First-principles data

According to ωB97X-D3(BJ), the transition state of the gas-phase reaction Hf(MeCp)2(CH3)2 + cyclo[CH2SiH2CH2SiH2] → Hf(CH2SiH2CH2SiH2(cyclo[CHCHCHCHC(CH3)]))(MeCp)(CH3)2 (singlet path; second reactant: a molecular model of a carbosilane ring of two Si; surface modeled: a low-k organosilicate) (remark: another of the model's groups binds in the highest saddle, which may lie too low) has an incipient Si–C bond distance of 2.42 angstrom and a Mayer bond order of the incipient Si···C bond of 0.40.

According to ωB97X-D3(BJ), the activated complex of the gas-phase ligand exchange Nb(CH3)3Cl2 + SiH3N(CH3)2 → Nb(N(CH3)2)(CH3)2Cl2 + SiH3CH3 (singlet path) has an incipient Si–C bond distance of 2.13 angstrom and a Mayer bond order of the incipient Si···C bond of 0.61.

At the ωB97X-D3(BJ) level, an intermediate of the gas-phase ligand exchange Ni(CH2CHCH2)2 + SiH3N(CH3)2 → Ni(CH2CHCH2)(N(CH3)2) + SiH3CH2CHCH2 (singlet, with both the old and the new bonds) shows a r_Si–C (bond formed during the reaction) of 1.92 angstrom and a Mayer bond order of the Si–C bond formed in the reaction of 0.95.

At the ωB97X-D3(BJ) level, the metathesis reaction Si(CH3)(OCH3)3 + Al(CH3)3 → Si(CH3)2(OCH3)2 + Al(CH3O)(CH3)2 in the gas phase shows a r(Si–C) for the bond formed in the first product of 1.86 angstrom, a Mayer bond order between the newly bonded Si and C atoms in the first product of 1.15, a net atomic charge of Si in the first product by Hirshfeld partitioning of 0.47 e, a d(Al–O) of the new bond in the second product of 1.70 angstrom, a Mayer bond order of the second product's new aluminum–oxygen bond of 1.14 and a Hirshfeld charge at the Al center of the second product of 0.62 e.

At the B3LYP-D4/C-PCM level, the second saddle point for aqueous scission of the Si-C bond in Si(OH)3-CH3 by the OH⁻ anion (low-k SiCOH cluster model) (4 further explicit waters, etchant at 1 mol/L, associative path; at this point: Si-C breaks and H transfer) shows a Si–C distance to the leaving group of 2.761 angstrom and an imag. freq. (abs. value) of 327 cm⁻¹.

According to ωB97X-D3(BJ), the transition state for the gas-phase ligand-exchange reaction SiH2(CH3)2 + AlH3 → SiH3CH3 + AlH2(CH3) (singlet path) has a breaking Si–C bond length of 2.30 angstrom, a Mayer bond order for the Si-C bond being cleaved of 0.51, a breaking Al–H bond length of 1.66 angstrom, a Mayer bond order for the Al-H bond being cleaved of 0.46, an incipient Si–H bond distance of 1.69 angstrom and a Mayer bond order of the incipient Si···H bond of 0.42.

According to ωB97X-D3(BJ), the post-reaction complex of the ligand exchange Rh(CH2CHCH2)(CO)2 + SiCl(CH3)3 → RhCl(CO)2 + Si(CH2CHCH2)(CH3)3 in the gas phase (singlet) has a r_Si–C (bond formed during the reaction) of 1.90 angstrom and a Mayer bond order of the Si–C bond formed in the reaction of 0.99.

At the ωB97X-D3(BJ) level, the transition state of the gas-phase reaction Al(CH3CH(CH3)O)(CH3)2 + Si(OH)3(Si(OH)3) → Al(CH3CH(CH3)O)(Si(OH)3)(CH3) + Si(OH)3(CH3) (singlet path, step 1 of 2; second reactant: a molecular model of an oxygen vacancy, which is an Si-Si bond; surface modeled: silica) (remark: another of the model's groups binds in the highest saddle, which may lie too low) shows a r_Si–C (bond formed during the reaction) of 2.38 angstrom and a Mayer bond order of the Si–C bond formed in the reaction of 0.43.

At the B3LYP-D4/C-PCM level, the first intermediate in the aqueous cleavage of the Si-C bond of SiF3-CH2SiH3 (a cluster model of SiC or SiCO) by water (helped by ethylenediamine) (3 further explicit waters, etchant at 1 mol/L, associative path; at this point: adduct) shows a Si–C distance to the leaving group of 1.870 angstrom, a new Si–O bond length of 1.666 angstrom and an angle subtended at the central atom by the added group and the leaving group of 122 deg.

At the B3LYP-D4/C-PCM level, the first transition state in the aqueous cleavage of the Si-C bond of SiH-CH2 at a corner of the cage Si4(CH2)6, whose other corners bear H (a cluster model of SiC) by HF (3 further explicit waters, etchant at 1 mol/L, direct path with no adduct; at this point: 2 H transfers) shows a Si–C distance to the leaving group of 1.959 angstrom and an imag. freq. (abs. value) of 249 cm⁻¹.

At the B3LYP-D4/C-PCM level, the first transition state in the aqueous cleavage of the Si-C bond of SiF3-CH=CH2 (a cluster model of a low-k film, as made or after a plasma) by HF (3 further explicit waters, etchant at 1 mol/L, associative path; at this point: Si-F forms and H transfer) shows a Si–C distance to the leaving group of 1.829 angstrom, an imag. freq. (abs. value) of 179 cm⁻¹, a Si···F distance for the bond being formed of 2.373 angstrom and an angle of the bond being formed to the leaving-group bond of 81 deg.

At the B3LYP-D4/C-PCM level, the first intermediate in the aqueous cleavage of the Si-C bond of Si(OH)3-CH3 (a cluster model of a low-k organosilicate) by acid hydrolysis with H3O⁺ (6 further explicit waters, etchant at 1 mol/L, dissociative path; at this point: with the bond broken and nothing in its place) shows a Si–C distance to the leaving group of 2.964 angstrom.

At the ωB97X-D3(BJ) level, the transition state of the gas-phase insertion Si(CH3)3(N(CH3)2) + SiHCl → CH3N(CH3)Si(CH3)2SiHClCH3 (singlet path) shows a breaking Si–C bond length of 2.18 angstrom, a Mayer bond order for the Si-C bond being cleaved of 0.55, a silicon–silicon separation in the developing bond of 2.46 angstrom, a forming Si···Si Mayer bond order of 0.65, an incipient Si–C bond distance of 2.17 angstrom and a Mayer bond order of the incipient Si···C bond of 0.63.

According to B3LYP-D4/C-PCM, the intermediate in the aqueous cleavage of the Si-C bond of SiH-CH2 at a corner of the cage Si4(CH2)6, whose other corners bear H (a cluster model of SiC) by water (3 further explicit waters, in pure water, associative path; at this point: adduct) has a Si–C distance to the leaving group of 1.925 angstrom, a new Si–O bond length of 1.816 angstrom and an angle subtended at the central atom by the added group and the leaving group of 120 deg.

At the ωB97X-D3(BJ) level, the gas-phase insertion SiH(CH3)3 + SiHCl → CH3SiH(CH3)SiHClCH3 shows a Si–C interatomic distance for the bond that reacts in the first reactant of 1.87 angstrom, a Mayer bond order of the reacting Si-C bond in the first reactant of 1.11 and a Si Hirshfeld charge (first reactant) of 0.36 e.